Calculated properties

With vdW-DF-cx, we obtain for RuPd$_{3}$SiGe$_{3}$ [Pm, #6] a mean atomic volume of 15.5 Å³ per atom.

Calculations on HfGe2 [Cmcm] with HSE06 yield a theoretical energy gap of 0.00 eV. In experiments on it, the band gap is 0 eV (a metal, no gap).

Calculations on La$_{2}$Pd$_{3}$Zn$_{6}$ [P$\bar{6}$2m, #189] with PET-OMat-S (machine-learned potential) yield a minimum optical phonon frequency ω$_{min}$ at the Γ point (imaginary modes negative) of 67.43 cm^-1.

Calculations on vanadium at the Cr position (site 2 of 2) in CaCr$_{2}$Se$_{4}$ [P2/m, #10] (1 out of 8) with PBEsol yield a theoretical E$_{LUMO}$ − E$_{HOMO}$ of 0.000 eV.

With PBEsol, we obtain for a neutral O vacancy in alpha-K$_{3}$NiO$_{2}$ (supercell size: 24 atoms) (remark: doubtful) a theoretical largest E$_{g}$ near the Fermi energy of 0.330 eV.

With EV93, we obtain for MgCd3Zn2S6 [P31m] an electron band mass of 0.23 m0.

Calculations on Zn at the Hg position in Ag$_{2}$HgSiS$_{4}$ [Pmn2$_{1}$, #31] (1 out of 4) with HSE06 (remark: doubtful: it includes the strain energy of another functional's geometry) yield a substitution energy of -1.27 eV.

Calculations on the (10$\bar{1}$0) surface plane of Nb$_{6}$C$_{5}$N [P$\bar{3}$1m, #162] (thickness t = 4.6 Å) with PBEsol yield a work function of 4.18 eV.